* surface reaction PF2O_ads → PF2_ads + O_ads on single-crystal Mo(110): r2SCAN+rVV10//rev-vdW-DF2 (remark: the same calculation in rev-vdW-DF2 missed its lab check) activation barrier from the adsorbed reactant 0.61 eV
* SiBr* dissociation to Br* and Si* on the Si-terminated (112) surface of tetragonal WSi2: r2SCAN+rVV10//rev-vdW-DF2 (remark: the same calculation in rev-vdW-DF2 missed its lab check) activation barrier from the adsorbed reactant 0.23 eV
* SiClI2(ads) → SiI2(ads) + Cl(ads) on Si-terminated CoSi2(111): r2SCAN+rVV10//rev-vdW-DF2 (remark: the same calculation in rev-vdW-DF2 missed its lab check) activation barrier from the adsorbed reactant 0.28 eV
* reaction cyclo[C(CH3)N(CH3)SiHN(CH3)]* → SiHN(C(CH3)(NCH3))(CH3)* on Ir(111): RPBE//rev-vdW-DF2 activation barrier from the adsorbed reactant 0.81 eV
* surface decomposition of CH2C(CH2)NH2* to CH2C(CH2)NH* + H* on the Al termination of θ-CuAl2(001): optB88-vdW//rev-vdW-DF2 (remark: the same calculation in rev-vdW-DF2 missed its lab check) activation barrier from the adsorbed reactant 0.99 eV
* the reaction COOH* → CO* + OH* on Al/Rh-terminated RhAl(110): optB88-vdW//rev-vdW-DF2 (remark: the same calculation in rev-vdW-DF2 missed its lab check; the saddle is mainly another motion than the bond's breaking) activation barrier from the adsorbed reactant 0.55 eV
* splitting of adsorbed MoO2Cl into adsorbed MoO2 and one chlorine adatom on the silicon-terminated (10-11) plane of hexagonal MoSi2: rev-vdW-DF2 (remark: this method missed its lab check) activation barrier from the adsorbed reactant 0.62 eV
* reaction Ti(N(CH3)2)(Cp)* → Ti(N(CH3)2)* + (Cp)* on N/Ti-terminated TiN(100): rev-vdW-DF2 (remark: this method missed its lab check) activation barrier from the adsorbed reactant 2.61 eV
* bond scission of adsorbed Al(CH3)3Cl that gives Al(CH3)2Cl* and CH3* on the Al-terminated (110) surface of Al3Ta: r2SCAN+rVV10//rev-vdW-DF2 (remark: the same calculation in rev-vdW-DF2 missed its lab check; an earlier saddle may be higher) activation barrier from the adsorbed reactant 0.40 eV
* reaction Ni(CH3CH(CH3)NC(CH3)NC(CH3)CH3)(iPr-amd)* → Ni(iPr-amd)* + CH3CH(CH3)NC(CH3)NC(CH3)CH3* on Al/Ni-terminated NiAl(110), iPr-amd: N,N'-diisopropylacetamidinate: optB88-vdW//rev-vdW-DF2 (remark: the same calculation in rev-vdW-DF2 missed its lab check) activation barrier from the adsorbed reactant 0.88 eV
* surface reaction CH2CHC(O)CHCHC_ads → CH2CHC(O)CHCC_ads + H_ads on single-crystal Rh(211): RPBE//rev-vdW-DF2 activation barrier from the adsorbed reactant 0.69 eV
* the reaction Al(N(CH3)2)(Me-amd)* → Al(N(CH3)2)* + Me-amd* on Al-terminated RuAl(100), Me-amd: N,N'-dimethylacetamidinate: optB88-vdW//rev-vdW-DF2 (remark: the same calculation in rev-vdW-DF2 missed its lab check) activation barrier from the adsorbed reactant 0.32 eV
* reaction Ni(Cp)* → Ni* + (Cp)* on Ni(111): rev-vdW-DF2 (remark: this method missed its lab check) activation barrier from the adsorbed reactant 0.41 eV
* splitting of CHNH2* into NH2* + CH* on the mixed cobalt/silicon-terminated CoSi(100) surface: r2SCAN+rVV10//rev-vdW-DF2 (remark: the same calculation in rev-vdW-DF2 missed its lab check; the slab's lower magnetic state isn't used) activation barrier from the adsorbed reactant 1.39 eV
* the reaction Ir(CH3C(CH2)CH3)F5* → IrF5* + CH3C(CH2)CH3* on Al/Ir-terminated IrAl(110): RPBE//rev-vdW-DF2 (remark: the path may rise further; only an estimate, as no saddle converged) activation barrier from the adsorbed reactant 0.25 eV
* the reaction Ru(EtCp)(dmpd)* → Ru(CH3C(CH)CHC(CH2)CH3)(EtCp)* + H* on Ru(10-15), dmpd: 2,4-dimethylpentadienyl: rev-vdW-DF2 (remark: this method missed its lab check) activation barrier from the adsorbed reactant 0.32 eV, energy of the transition state relative to the gas-phase reactant -3.80 eV
* C2H2(ads) → CHC(ads) + H(ads) on Si-terminated Mo3Si(110): rev-vdW-DF2 (remark: this method missed its lab check) activation barrier from the adsorbed reactant 0.79 eV, energy of the transition state relative to the gas-phase reactant -1.51 eV
* the reaction CH3CH(CH3)NC(CH3)O* → CH3CH(CH2)NC(CH3)O* + H* on Co(0001): RPBE//rev-vdW-DF2 activation barrier from the adsorbed reactant 0.95 eV
* CNH(ads) → CN(ads) + H(ads) on Al-terminated Al3Ti(110): RPBE//rev-vdW-DF2 activation barrier from the adsorbed reactant 1.19 eV
* W(CO)4(a) → W(CO)3(a) + CO(a) on the tungsten (110) surface: optB88-vdW//rev-vdW-DF2 (remark: the same calculation in rev-vdW-DF2 missed its lab check; the barrier may be far too high, as the path may not begin at the reactant's lowest pose) activation barrier from the adsorbed reactant 0.65 eV
* reaction Me-amd* → CH3NC(CH2)NCH3* + H* on Si-terminated MnP-type RhSi(011) (axes b < a < c), Me-amd: N,N'-dimethylacetamidinate: r2SCAN+rVV10//rev-vdW-DF2 (remark: the same calculation in rev-vdW-DF2 missed its lab check) activation barrier from the adsorbed reactant 1.25 eV
* reaction SiC* → C* + Si* on Si-terminated NbSi2(10-12): rev-vdW-DF2 (remark: this method missed its lab check) activation barrier from the adsorbed reactant 1.36 eV
* surface reaction SiI(CH3)2_ads → Si(CH3)2_ads + I_ads on single-crystal Cu(111): r2SCAN+rVV10//rev-vdW-DF2 (remark: the same calculation in rev-vdW-DF2 missed its lab check; an adsorbate has partly split; the top lies below the separated reactants or products) activation barrier from the adsorbed reactant -0.02 eV
* splitting of adsorbed SiC into C and Si adatoms on Al/Sc-terminated Al3Sc(111): optB88-vdW//rev-vdW-DF2 (remark: the same calculation in rev-vdW-DF2 missed its lab check) activation barrier from the adsorbed reactant 0.57 eV